Simulation summary

TaIr6InB (F-43m) | r2SCAN | shear modulus: 151 GPa | Young's modulus (Y): 390 GPa